First-principles data

crystal, symmetry, system, theory, result
AuIn3Sn, C2/m, 197Au Mössbauer spectrum, DFT-r2SCAN, Au Mössbauer ΔEQ 0.38 mm/s; electric field gradient (EFG) Vzz at gold nuclei 3.58 ×10²¹ V/m²; η of the EFG at Au 0.20
Ti2AgAu, P4mm, 197Au Mössbauer spectrum, DFT-r2SCAN, Au Mössbauer ΔEQ -2.22 mm/s; electric field gradient (EFG) Vzz at gold nuclei -20.9 ×10²¹ V/m²; η of the EFG at Au 0.00
SmIr2B2, Fddd, 193Ir Mössbauer spectrum, DFT-r2SCAN, Ir Mössbauer ΔEQ 3.50 mm/s; electric field gradient (EFG) Vzz at iridium nuclei 22.4 ×10²¹ V/m²; η of the EFG at Ir 0.29
orthorhombic Sc4Co3Ir, Pmmm, 193Ir Mössbauer spectrum, DFT-r2SCAN, Ir Mössbauer ΔEQ -1.12 mm/s; electric field gradient (EFG) Vzz at iridium nuclei -7.19 ×10²¹ V/m²; η of the EFG at Ir 0.20
tetragonal Co2IrGa3, P4/mmm, 193Ir Mössbauer spectrum, DFT-r2SCAN, Ir Mössbauer ΔEQ 0.14 mm/s
monoclinic KAuZrTe3, P21/m, 197Au Mössbauer spectrum, r²SCAN+rVV10, Au Mössbauer ΔEQ 0.61 mm/s; electric field gradient (EFG) Vzz at gold nuclei 5.50 ×10²¹ V/m²; η of the EFG at Au 0.51
Ba8Ag2Au, C2/m, 197Au Mössbauer spectrum, DFT-r2SCAN, Au Mössbauer ΔEQ -1.40 mm/s; electric field gradient (EFG) Vzz at gold nuclei -11.7 ×10²¹ V/m²; η of the EFG at Au 0.89
orthorhombic Y3MgAgAu2Al2, Amm2, 197Au Mössbauer spectrum, DFT-r2SCAN, Au Mössbauer ΔEQ 2.56 mm/s; electric field gradient (EFG) Vzz at gold nuclei 23.9 ×10²¹ V/m²; η of the EFG at Au 0.27
monoclinic Pd6Ag5Au, C2/m, 197Au Mössbauer spectrum, DFT-r2SCAN, Au Mössbauer ΔEQ -0.68 mm/s; electric field gradient (EFG) Vzz at gold nuclei -6.45 ×10²¹ V/m²; η of the EFG at Au 0.05
tetragonal MgRhIr2B, P4/mmm, 193Ir Mössbauer spectrum, DFT-r2SCAN, Ir Mössbauer ΔEQ -3.47 mm/s; electric field gradient (EFG) Vzz at iridium nuclei -21.9 ×10²¹ V/m²; η of the EFG at Ir 0.43
monoclinic CuAuSe2S2, P21/m, 197Au Mössbauer spectrum, DFT-r2SCAN, Au Mössbauer ΔEQ 2.67 mm/s; electric field gradient (EFG) Vzz at gold nuclei 25.0 ×10²¹ V/m²; η of the EFG at Au 0.24
tetragonal NbMoIr2, P4/mmm, 193Ir Mössbauer spectrum, DFT-r2SCAN, Ir Mössbauer ΔEQ 0.54 mm/s; electric field gradient (EFG) Vzz at iridium nuclei 3.27 ×10²¹ V/m²; η of the EFG at Ir 0.64
monoclinic HfIrZn11, C2/m, 193Ir Mössbauer spectrum, DFT-r2SCAN, Ir Mössbauer ΔEQ 0.75 mm/s; electric field gradient (EFG) Vzz at iridium nuclei 4.22 ×10²¹ V/m²; η of the EFG at Ir 0.99
tetragonal Ag2AuZn5, I4/mmm, 197Au Mössbauer spectrum, DFT-r2SCAN, Au Mössbauer ΔEQ 0.19 mm/s
TaMoIr2, I4/mmm, 193Ir Mössbauer spectrum, DFT-r2SCAN, Ir Mössbauer ΔEQ 0.55 mm/s; electric field gradient (EFG) Vzz at iridium nuclei 3.57 ×10²¹ V/m²; η of the EFG at Ir 0.00
tetragonal BaAu2Ge2, I4/mmm, 197Au Mössbauer spectrum, DFT-r2SCAN, Au Mössbauer ΔEQ -0.13 mm/s; electric field gradient (EFG) Vzz at gold nuclei -1.23 ×10²¹ V/m²; η of the EFG at Au 0.00